At the r2SCAN+rVV10 level, the reaction P-O + H2 → P-H + H-O of one molecule with one P-O bond in BPSG (Si28B6P4O75 model, Si:B:P = 14:3:2) (at one 1.57 Å bond picked for a low product, with the attacked P bonded to 4 O, and the leaving O to 1 P and 1 Si at an angle of 163° to the bond, in the product) (remark: the glass is a bond-switching model) shows a P(attacked)–O(leaving) distance of 3.57 Å, a distance of the molecule's attacking hydrogen atom from the attacked phosphorus atom of 1.39 Å, a distance between the molecule's attacking and transferred hydrogen atoms of 3.94 Å and an O···H distance (leaving atom to transferred atom) of 0.99 Å. At the r2SCAN+rVV10 level, the reaction P-O + H2O → P-OH + H-O of one molecule with one P-O bond in amorphous phosphosilicate with a 1:8 phosphorus-to-silicon atom ratio (represented by Si32P4O74) (initial state with the molecule next to a single representative bond, d(P–O) = 1.57 Å, ∠P–O–Si = 132°, attacked P bonded to 4 O, leaving O to 1 P + 1 Si) (remark: the glass is a bond-switching model) shows a P(attacked)–O(leaving) distance of 1.57 Å, a distance of the molecule's oxygen atom from the attacked phosphorus atom of 5.87 Å, a r(O_mol···H_transferred) of 0.98 Å and an O···H distance (leaving atom to transferred atom) of 5.92 Å.